Calculated properties

- Ca3Cu2Pb2As4 [P-3m1]: r2SCAN+rVV10 energy of formation -0.81 eV per atom
- VCl4 [P2/c]: r2SCAN+rVV10 energy of formation -1.46 eV per atom
- Cr2MnS4 [C2/m]: r²SCAN energy of formation -1.06 eV per atom
- InCd2AgSe4 [Pmn2_1]: r2SCAN+rVV10 energy of formation -0.61 eV per atom
- Si3H3OBr7·H2O [P1]: r2SCAN+D4 energy of formation -0.88 eV per atom
- MnBe2C2 [P-3m1]: r2SCAN+rVV10 energy of formation -0.06 eV per atom
- Ti2RbOTe2 [P4/mmm]: r2SCAN+rVV10 energy of formation -1.70 eV per atom
- BaB2S2O10 [P3_221]: r²SCAN energy of formation -2.13 eV per atom
- Lu3O6B [Pnma]: r²SCAN energy of formation -3.54 eV per atom
- TaLuO4 [P4/nbm]: PBE energy of formation -2.97 eV per atom
- ordered CaGeI0.5Cl2.5 [P-3m1]: r2SCAN+rVV10 energy of formation -1.83 eV per atom
- MnMoS4 [I-4]: PBE energy of formation -0.40 eV per atom